Calculated properties

| formula | space group | case | method | remark | result |
|---|---|---|---|---|---|
| reaction RuCp2* → Ru(cyclo[CCHCHCHCH])(Cp)* + H* on Ru/Si-terminated CsCl-type RuSi(110) | - | - | rev-vdW-DF2 | this method missed its lab check; the barrier may be too low, as DFT didn't follow the whole path | barrier height from the adsorbed reactant to the transition state 0.32 eV; energy of the activated complex relative to the reactant in the gas phase -0.28 eV |
| amorphous porous organosilicate (SiCOH) with a 2:3 molar ratio of methyl groups to silicon (Si<sub>27</sub>C<sub>18</sub>O<sub>45</sub>H<sub>54</sub> structural model) | - | one Cl2 molecule, closest guest–host pair Cl···H at 2.64 Å, in one cell's bottleneck centred 3.03 Å from the nearest atom of the glass without the guest | transition-state theory on r2SCAN+rVV10 | not checked against measurements; the glass is a bond-switching model; may hold only below about 10^4 Pa; for the intact gas, which may also react with the glass; a lower path may be missing; uncertain by an order of magnitude or more; a real film may be far more permeable | decimal logarithm of the permeability P (mol m⁻¹ s⁻¹ Pa⁻¹) of that simulation cell in the dilute-gas limit at 25 °C -9.8 |
| Ni6 cluster on defective freestanding 1L-MoS<sub>2</sub>, with 1 of every 16 top-face S atoms missing | - | best structure from the search, no reaction with the substrate | DFT (PBEsol) | the same calculation in r2SCAN+rVV10 missed its lab check; each separated part has a vacancy of its own; the flat form isn't level | per-atom dissociation energy of the supported cluster into isolated adatoms -0.43 eV; energy cost of dividing into two surface-bound clusters with 4 and 2 atoms -0.38 eV; energy cost of dividing into two surface-bound clusters with 3 and 3 atoms -1.31 eV |
| (2×2)-O_hcp/Ru(0001) at θ_O = 0.25 | - | N atom (bonded to 2 C) of intact adsorbed 1,2,4-triazole, surface coverage 0.99 nm⁻² | PBEsol ΔSCF on r2SCAN+rVV10 geometries | not checked against measurements | core-level N 1s binding-energy shift (relative to N bonded to 2 C in gaseous triazole, after adding the adsorbate-free surface's work function) -0.99 eV |
| wurtzite-type Al<sub>0.75</sub>Sc<sub>0.25</sub>N doped with beryllium on 4.17% of the cation sites and oxygen on 4.17% of the anion sites | - | zero stress, one Al<sub>34</sub>Sc<sub>12</sub>Be<sub>2</sub>N<sub>46</sub>O<sub>2</sub> special quasirandom structure (SQS) | DFT (r2SCAN) | the same calculation in HSE06 missed its lab check | calculated E<sub>g</sub> (counting any defect levels) 3.92 eV |
| scission of surface-bound W(CO)<sub>6</sub> into surface-bound W(CO)<sub>5</sub> and CO on W(110) | - | - | harmonic transition-state theory on RPBE//rev-vdW-DF2 | the path may rise further; only an estimate, as no saddle converged | log10(k<sub>rev</sub>/s⁻¹) at 300 °C, per site at unit coverages -28.9; reactive sticking coefficient at 300 °C (log10) -17.5 |
| initially bare Mo(110), after adsorbing 3.6 F per nm² | - | reaction HF(g) → F(surface) + 1/2 H2(g), 0.84 nm² cell | r2SCAN+rVV10 | this method missed its lab check | average ΔE of reaction over the coverage range from zero to the present coverage -1.55 eV |
| InMe3 adsorbed on Si(100)-(2×1), with one H on each dimer atom | - | coverage 0.85 per nm², reacted: split into InCH3 (on Si) and 2 × CH3 (on Si), 2 In-C bonds opened | HSE06-D3//r2SCAN+rVV10 | not checked against measurements; other products may be lower | energy change on reactive adsorption of the gas-phase molecule (negative if exothermic) -1.65 eV |
| bare cubic TaN(100), distorted | - | C atom (in C3H9Si; bonded to 3 H and Si; C-Si 1.92 Å) of reacted SiMe3Cl (split into C3H9Si (on Ta) and Cl (on Ta)), coverage 0.65 per nm² | r2SCAN on r2SCAN+rVV10 geometries | the thin slab distorts; the surface is metastable, as it has a lower form; other products may be lower | ground-state q<sub>Bader</sub>(C) -0.65 e; atoms-in-molecules (AIM) charge on C with the core vacancy present and its charge counted -1.38 e; increase in the adsorbate's Bader electron population with the core hole (an overestimate of the charge transfer) 0.46 |
| SiCl<sub>4</sub>/Ge(110):H, with each top-layer Ge bonded to a single H | - | intact molecule, surface coverage 0.74 nm^-2 | RPBE-D3//r2SCAN+rVV10 | not checked against measurements | E<sub>ads</sub> (negative for stable adsorption) -0.31 eV |
| dissociation of adsorbed CHCHCH into adsorbed CHCHC and an adsorbed H atom on Ni-terminated δ-Ni<sub>2</sub>Si(100) (axes b < a < c) | - | - | r2SCAN+rVV10//rev-vdW-DF2 | not checked against measurements | reaction energy with each species adsorbed separately 0.17 eV |
| corundum (Al<sub>2</sub>O<sub>3</sub>) | - | Tc incorporated on the Al sublattice, charge -2, atom: O with 3 Al at 1.77 to 1.89 Å and 1 Tc at 2.15 Å, 2.1 Å from the defect | HSE06 ΔSCF on r2SCAN geometries | such values missed their lab check | O 1s core-level shift relative to the perfect crystal -1.62 eV |
| wurtzite AlN with 8.33% Ga on the cation sublattice | - | zero stress, one Al<sub>44</sub>Ga<sub>4</sub>N<sub>48</sub> special quasirandom structure (SQS) | DFT (PBEsol) | the same calculation in r2SCAN+rVV10 missed its lab check | piezoelectric coupling coefficient k<sub>t</sub>^2 6.6 % |
| rutile TiO<sub>2</sub> with 1 Ti replaced by In and 1 by V in a supercell of 8 formula units | - | lowest-energy configuration found, relaxed to zero stress, space group P1, parent rutile axes with a ≤ b | DFT (LDA) | the same calculation in r2SCAN+rVV10 missed its lab check; the cell is polar, so this may be a frozen ferroelectric's response; undoped rutile TiO2 comes out much too soft | a-axis soft-mode frequency 201 cm-1; wavenumber of the soft transverse optical phonon polarised along b 181 cm-1; polar soft-mode frequency ω<sub>SM</sub> along c 195 cm-1; soft-mode fraction of the ionic dielectric tensor component ε<sub>ion</sub>,aa 0.25; Δε<sub>soft</sub>/ε<sub>ion</sub> along b 0.18; soft-mode dielectric strength normalised to the sum over all polar phonons (E ∥ c) 0.26 |
| amorphous Si3N4 with 4.3 NH2 and 4.3 NH per nm² | - | reaction [C2H2N3]* + HfCl4 → Cl* + [C2H2N3]HfCl3 at a full inhibitor layer of 1,2,4-triazole (bound by triazole + NH2* → C2H2N3* + NH3; 3.4 per nm²), 1.16 nm² cell | optB88-vdW//r2SCAN+rVV10 | not checked against measurements; its edge-sharing tetrahedra may be unusually reactive; one patch of a glass that a learned potential made; the slab has a lower form | energy of the transition state with respect to the separated reactants 0.54 eV; E<sub>TS</sub> − E<sub>IS</sub>, with the adsorbed state as initial state (IS) 2.08 eV; final-state energy with products adsorbed, relative to reactants at infinite separation -0.72 eV; overall reaction energy, separated reactants to separated products 0.26 eV |
| reaction Rh(hfac)(CO)2(g) + 5/2 chd(g) → Rh(s) + 5/2 C6H6(g) + 2 CF3CHO(g) + 2 CO(g) + CH4(g) | - | chd: 1,3-cyclohexadiene, hfac: hexafluoroacetylacetonate | rev-vdW-DF2 | this method missed its lab check, putting depositions too far uphill | ΔE<sub>elec</sub> of reaction 0.54 eV; Gibbs reaction energy at 200 °C, all gases at 1 bar each -2.69 eV; Gibbs reaction energy at 300 °C, all gases at 1 bar each -3.29 eV; Gibbs reaction energy at 400 °C, all gases at 1 bar each -3.89 eV |
| Re<sub>7</sub>B<sub>3</sub> | P6<sub>3</sub>mc | r2SCAN-optimized geometry | r2SCAN + spin-orbit coupling + Boltzmann transport with a constant mean free path | the same calculation in r2SCAN missed its lab check; a component's sign depends on the scattering that is assumed | ordinary Hall coefficient R<sub>0</sub> at 295 K in a weak field parallel to a (negative for electron-like carriers) 0.073 ×10⁻¹⁰ m³/C; low-field ordinary Hall coefficient R<sub>H</sub> at 295 K for B ∥ c -3.13 ×10⁻¹⁰ m³/C; direction-averaged ordinary low-field Hall coefficient R<sub>H</sub> at 295 K (negative for electrons) -0.994 ×10⁻¹⁰ m³/C |
| gas-phase dissociation AlMe2I → AlMe2 + I | - | - | PBE0-D3(BJ)//ωB97X-D3(BJ) | not checked against measurements | bond dissociation energy D_0 3.71 eV |
| amorphous In-Ga-Zn oxide (In:Ga:Zn = 2:1:1) | - | Ga atom (neighbours O at 1.91, 1.95, 1.98 and 2.02 Å; H at 1.67 Å; nearest metal Ga at 2.89 Å; 1.67 Å from the defect) at an O vacancy holding one H (charge +1; as H on metal; the missing O was bonded to 2 Ga and 1 Zn; nearest metals Ga at 1.9 Å, Zn at 1.9 Å, Ga at 2.4 Å, Ga at 2.4 Å and Ga at 3.4 Å) | DFT (r2SCAN) | not checked against measurements; a learned potential made the glass; without the cell's charged background, about 0.2 eV higher per unit of positive charge; with the core hole its sign may differ | Ga 1s XPS binding energy shift (initial-state approximation) referenced to the mean of all Ga sites in the defect-free film 0.69 eV; Ga 1s binding energy shift in the initial-state approximation, relative to the same atom without the defect 0.43 eV |
| the reaction CHC* → CH* + C* on Si-terminated CoSi2(111) | - | - | r2SCAN+rVV10//rev-vdW-DF2 | the same calculation in rev-vdW-DF2 missed its lab check | barrier height from the adsorbed reactant to the transition state 1.98 eV |
| amorphous InGaZnO<sub>4</sub> cooled from the melt at 270 K/ps | - | In atom (neighbours O at 2.12, 2.21, 2.22, 2.23, 2.24 and 2.28 Å; nearest metal Ga at 2.92 Å; 3.62 Å from the defect) at interstitial H (charge 0; as H on metal; nearest metals Zn at 1.7 Å, In at 2.1 Å, Ga at 2.7 Å, Zn at 2.8 Å and Ga at 3.0 Å) | HSE06 on r2SCAN geometries | a learned potential made the glass; the structure isn't a minimum in HSE06; this method's Ga and In couplings were 30 to 70% too small in two measured radicals; the isotropic part lacks core polarization; this form is never the stable one in HSE06 | ¹¹⁵In hyperfine tensor average (A<sub>xx</sub> + A<sub>yy</sub> + A<sub>zz</sub>)/3 -32.9 MHz; principal ¹¹⁵In hyperfine coupling constant of least magnitude -32.1 MHz; ¹¹⁵In hyperfine coupling tensor principal component (intermediate in magnitude) -33.1 MHz; ¹¹⁵In hyperfine coupling tensor principal component (largest in magnitude) -33.5 MHz |
| F⁻ attack on SiH<sub>3</sub>-H in water with cleavage of the Si–H bond | - | with 3 extra explicit water molecules and 1 M etchant, via an associative route | ωB97M-V/SMD//B3LYP-D4 | this method missed its lab check | gas-phase ΔE<sub>el</sub> part of the activation Gibbs energy at 25 °C 13.3 kJ/mol; implicit solvation term in ΔG‡ (25 °C) 50.8 kJ/mol; vibrational zero-point term in the activation Gibbs energy at T = 25 °C 1.5 kJ/mol; thermal enthalpy contribution to the Gibbs free energy of activation at 25 °C -2.6 kJ/mol; −TΔS‡ at 25 °C 45.3 kJ/mol |
| Ar–Ru pair (neutral atoms, isolated) | - | lowest-lying state found, central collision (b = 0), energy in the centre-of-mass frame | scalar-relativistic MP2 | not checked against measurements | distance of closest approach r<sub>0</sub> at E = 3 eV 1.865 Å; distance of closest approach r<sub>0</sub> at E = 10 eV 1.576 Å; distance of closest approach r<sub>0</sub> at E = 30 eV 1.307 Å; distance of closest approach r<sub>0</sub> at E = 100 eV 1.028 Å; distance of closest approach r<sub>0</sub> at E = 300 eV 0.801 Å; distance of closest approach r<sub>0</sub> at E = 1000 eV 0.563 Å |
| gas-phase reaction InH2(tBu) → InH3 + Me2C=CH2 | - | - | transition-state theory on PBE0-D3(BJ) | not checked against measurements | log10 of the high-pressure-limit rate constant in s⁻¹ at 200 °C -3.7; log10 of the high-pressure-limit rate constant in s⁻¹ at 300 °C -0.8; log10 of the high-pressure-limit rate constant in s⁻¹ at 400 °C 1.2 |
| gas-phase dissociation tmeda⁺ → (CH3)2NCH2CH2⁺ (rearranged) + NMe2 | - | parent molecule: tetramethylethylenediamine | ωB97M-V//ωB97X-D3(BJ) | not checked against measurements | 0 K dissociation energy 0.74 eV |
| amorphous multicomponent oxide with In, Ga and Zn cations in a mole ratio of 2:3:1 | - | O atom (bonded to 1 In and 2 Ga; 2.37 Å from the defect) at an O vacancy (charge +2; the missing O was bonded to 1 In and 2 Ga; nearest metals In at 2.1 Å, Ga at 2.3 Å, Ga at 2.5 Å, Ga at 2.6 Å and Ga at 3.5 Å) | HSE06 on r2SCAN geometries | such values missed their lab check; a learned potential made the glass | oxygen-17 quadrupolar coupling C_Q 5.92 MHz |
| YZnGa | P6<sub>3</sub>/mmc | r2SCAN-optimized geometry | HSE06 + Boltzmann transport with a constant relaxation time | the same calculation in r2SCAN missed its lab check on Hall coefficients for a constant mean free path; a component's sign depends on the scattering that is assumed | ordinary Hall coefficient R<sub>0</sub> at 295 K in a weak field parallel to a (negative for electron-like carriers) 1.31 ×10⁻¹⁰ m³/C; low-field ordinary Hall coefficient R<sub>H</sub> at 295 K for B ∥ c 3.35 ×10⁻¹⁰ m³/C; direction-averaged ordinary low-field Hall coefficient R<sub>H</sub> at 295 K (negative for electrons) 1.99 ×10⁻¹⁰ m³/C |
| anatase (TiO<sub>2</sub>) | - | interstitial Mg diffusion, path: the lowest for long-range travel, charge +2 | DFT (PBEsol) | not checked against measurements | lowest principal value of the elastic dipole difference, saddle point minus orientation-averaged ground state (positive = expansive) -8.1 eV; middle eigenvalue of ΔP = P<sub>saddle</sub> − ⟨P<sub>ground</sub> state⟩, with ⟨ ⟩ the average over orientations (positive for lattice expansion) 4.0 eV; maximum eigenvalue of the elastic dipole difference P<sub>saddle</sub> − ⟨P<sub>gs</sub>⟩, with ⟨ ⟩ the average over orientations (positive = expansive) 6.9 eV |
| Na adatom on a free-standing 1T-ZrS<sub>2</sub> monolayer with a nearest-neighbour S divacancy across the layer, one vacancy in the top and one in the bottom face | - | relaxed adsorbed position, 46 atoms per periodic cell of the sheet | HSE06+rVV10 on r2SCAN+rVV10 geometries | the spin state depends on the k-mesh | highest occupied molecular orbital (HOMO) energy with respect to the vacuum on the atom's side of the sheet -5.25 eV; LUMO energy relative to the vacuum level on the atom's side -4.88 eV |
| F2 adsorbed on fluorinated monoclinic HfO2(001), with 7.6 bridging F per nm² | - | coverage 0.95 per nm², intact | HSE06-D3//r2SCAN+rVV10 | not checked against measurements; one of several forms of this termination; the surface is metastable, as it has a lower form; at best metastable, as a reacted form is lower in r2SCAN+rVV10 | E<sub>ads</sub> (negative for stable adsorption) -0.12 eV |
| NiAl | Pm-3m | interstitial N, most stable site, N next to 2 Ni and 4 Al | DFT (r2SCAN) | - | shortest N-Ni interatomic distance 1.85 Å; shortest N-Al interatomic distance 1.98 Å; distance between the N atom and the closest Ni site of the perfect lattice 1.43 Å |
| rhombohedral YOF | R-3m | interstitial B | hybrid DFT (HSE06) | - | nearest-neighbour distance d<sub>NN</sub> of B (neighbour: O), charge +3 1.36 Å; nearest-neighbour distance d<sub>NN</sub> of B (neighbour: O), charge +1 1.42 Å; nearest-neighbour distance d<sub>NN</sub> of B (neighbour: O), charge 0 1.50 Å; nearest-neighbour distance d<sub>NN</sub> of B (neighbour: O), charge -1 1.33 Å; nearest-neighbour distance d<sub>NN</sub> of B (neighbour: O), charge -2 1.41 Å; nearest-neighbour distance d<sub>NN</sub> of B (neighbour: O), charge -3 1.48 Å |